DFT (PBE) predicts that Ba2TmBiO6 (R-3) has a calculated density of 7.78 g/cm³ and an energy relative to competing phases of -81 meV/atom. r2SCAN+D4 predicts that triclinic P4S10 (P-1) has a calculated density of 2.08 g/cm³ and an energy relative to competing phases of -8 meV/atom. In experiments on it, the density is 2.09 g/cm³ (290 K). DFT (r2SCAN) predicts that ε-Ag3Sn has a calculated density of 9.76 g/cm³, an energy relative to competing phases of 19 meV/atom, an atomization energy per atom of 2.95 eV/atom and a DOS(E_F) of 0.26 per eV per atom. In the lab, Ag3Sn (Pmmn) shows a density of 9.93 g/cm³ (Cu3Ti type (oP8)). r2SCAN+D4 predicts that triclinic (PCl4)(Cl2)(BrCl2) (P1) has a calculated density of 2.06 g/cm³ and an energy relative to competing phases of 9 meV/atom. r2SCAN+rVV10 predicts that orthorhombic CuAuI2 (Cmme) has a calculated density of 7.37 g/cm³, an energy relative to competing phases of 44 meV/atom and an atomization energy per atom of 2.81 eV/atom. DFT (r2SCAN) gives Ba2MnPb2 (Ibam) a calculated density of 6.38 g/cm³, an energy relative to competing phases of 144 meV/atom, an atomization energy per atom of 3.08 eV/atom and a DOS(E_F) of 0.48 per eV per atom. DFT (r2SCAN) predicts that trigonal BaTa2O6 (P-31m) has a calculated density of 7.01 g/cm³ and an atomization energy per atom of 7.12 eV/atom. When BaTa2O6 (hexagonal, P6/mmm) is measured, the density is 7.65 g/cm³ (experimental density). DFT (r2SCAN) predicts that monoclinic K2V4O11 (C2) has a calculated density of 2.70 g/cm³ and an atomization energy per atom of 5.50 eV/atom. DFT (PBE) predicts that monoclinic CuS6 (C2) has a calculated density of 1.79 g/cm³, an energy relative to competing phases of 76 meV/atom and an atomization energy per atom of 3.11 eV/atom. DFT (r2SCAN) predicts that Pr2Cu4As5 (I4/mmm) has a calculated density of 7.28 g/cm³, an energy relative to competing phases of 13 meV/atom and a DOS(E_F) of 0.30 per eV per atom. DFT (PBE) predicts that rhombohedral Na3TaS4 (R3c) has a calculated density of 3.28 g/cm³, an energy relative to competing phases of 25 meV/atom and an atomization energy per atom of 4.09 eV/atom. DFT (r2SCAN) gives cubic Na2LiAlF6 (Fm-3m) a calculated density of 3.06 g/cm³, an energy relative to competing phases of 27 meV/atom and an atomization energy per atom of 4.67 eV/atom. DFT (r2SCAN) gives hexagonal LiOs2Ir2 (P6_3/mmc) a calculated density of 18.38 g/cm³, an energy relative to competing phases of 75 meV/atom, an atomization energy per atom of 6.47 eV/atom and a DOS(E_F) of 0.54 per eV per atom. DFT (r2SCAN) predicts that hexagonal EuHgSn (P6_3mc) has a calculated density of 9.43 g/cm³, an energy relative to competing phases of -55 meV/atom, an atomization energy per atom of 2.62 eV/atom and a DOS(E_F) of 0.14 per eV per atom. r2SCAN+rVV10 predicts that triclinic Cr(OH)3 (P1) has a calculated density of 3.14 g/cm³, an energy relative to competing phases of 21 meV/atom and an atomization energy per atom of 4.33 eV/atom. When Cr(OH)3 (amorphous) is measured, the density is 2.9 g/cm³. DFT (r2SCAN) predicts that La2PdCuGe6 (P4mm) has a calculated density of 7.35 g/cm³, an energy relative to competing phases of 48 meV/atom, an atomization energy per atom of 4.49 eV/atom and a DOS(E_F) of 0.28 per eV per atom. r2SCAN+rVV10 predicts that tetragonal CaRu2SiAs (I4mm) has a calculated density of 6.69 g/cm³, an energy relative to competing phases of 20 meV/atom, an atomization energy per atom of 5.48 eV/atom and a DOS(E_F) of 0.55 per eV per atom. DFT (r2SCAN) predicts that VN2H2 (P-3m1) has a calculated density of 3.36 g/cm³, an energy relative to competing phases of 156 meV/atom and an atomization energy per atom of 4.35 eV/atom. r2SCAN+rVV10 predicts that hexagonal CsMgI3 (P6_3/mmc) has a calculated density of 4.46 g/cm³, an energy relative to competing phases of -22 meV/atom and an atomization energy per atom of 2.87 eV/atom. DFT (r2SCAN) predicts that tetragonal NaLiLa2O4 (I-4m2) has a calculated density of 4.77 g/cm³, an energy relative to competing phases of 76 meV/atom and an atomization energy per atom of 5.63 eV/atom. DFT (PBE) gives MnV2O6 (C2/m) a calculated density of 3.42 g/cm³, an energy relative to competing phases of 23 meV/atom and an atomization energy per atom of 5.90 eV/atom. r2SCAN+U predicts that trigonal NbVF6 (P312) has a calculated density of 4.03 g/cm³ and an energy relative to competing phases of 11 meV/atom. DFT (PBE) predicts that orthorhombic Li2B2O5 (Cmcm) has a calculated density of 2.09 g/cm³, an energy relative to competing phases of 139 meV/atom and an atomization energy per atom of 5.46 eV/atom. r2SCAN+rVV10 predicts that trigonal Tl2Se (P31m) has a calculated density of 8.76 g/cm³ and an atomization energy per atom of 2.89 eV/atom. Measurements on Tl2Se (phase not stated) find a density of 9.05 g/cm³ (298 K) and a cohesive energy of 2.37 eV per atom (heats of formation).